When a random distribution of silicon vacancies in Pt2Si (I4/mmm, tetragonal) (6.1 per 100 lattice sites, or 18% of the Si sites, atoms at rest, averaged over directions) is calculated with PBEsol + Kubo-Greenwood (remark: not checked against measurements; spin-orbit coupling, which is left out, would probably raise it; even the perfect host changes shape in PBEsol, so it may not keep this structure), the residual resistivity ρ0 is 18.5 micro-ohm cm and the residual electrical resistivity normalized by defect concentration is 3.1 μΩ cm per % of sites. When gaseous IrO(OH)⁻ (doublet, anion of: hydroxooxoiridium) is calculated with B2GP-PLYP-D3(BJ)//ωB97X-D3(BJ), the change in electronic energy from doublet to quartet is 0.72 eV.